formula; space group; case; method; remark; result
SrCuTaS4; P21/m; (100) surface, 11.1 Å film; PBEsol; -; calculated band gap 0.15 eV
RhBiF6; R-3; Hf incorporated on the Bi sublattice, 1 in 4; r2SCAN; doubtful; substitution energy -6.05 eV
CeCu2In; Fm-3m; Ag substituting for Cu, 1 in 16; PBEsol; -; "unit-cell parameter a 6.660 Å; ⟨d⟩ from the doped site to its 8 NNs 2.943 Å; relative change in volume per atom 1.179 %"
Al3Ir(0001) surface; P63/mmc; 3.9 Å film; r²SCAN+rVV10; -; DOS within ~0.2 eV of EF 1.448 states/eV per atom
PtNi(11-20) surface; P3m1; 6.7 Å film; HSE06; -; magnetic moment 0.75 μ_B/atom
Al2Co2Ti(110) surface; I4mm; 11.9 Å film; r²SCAN+rVV10; -; work function 4.59 eV
SnSr2Se4; Ama2; P incorporated on the Se sublattice (4-fold site), 1 in 16; r2SCAN; -; "unit-cell parameter a 10.64 Å; unit-cell edge length b 10.78 Å; lattice constant c 7.517 Å; mean separation between the doped site and its nearest neighbour (NN) 2.494 Å; relative change in volume per atom -0.422 %"
AgAu4Ni(110) surface; P4/mmm; 8.1 Å film; EAM (force field); -; γ_surf 1.11 J/m²
SnIn2Ni6Sb; P-6m2; Pt incorporated on the Ni sublattice (next to 2 In, 6 Ni and 3 Sb), 1 in 24; HSE06; -; DOS within ~0.4 eV of EF 0.404 states/eV per atom
Sc5HfZn6; Cmmm; (010) surface, 20.9 Å film; r2SCAN; -; work function 3.88 eV
Bi3InTe4(100) surface; I4/mmm; 16.0 Å film; r2SCAN; -; γ_surf 0.21 J/m²
CoRh4Ir5; P4/mmm; -; HSE06; doubtful: it includes the strain energy of another functional's geometry; E_form -0.02 eV atom⁻¹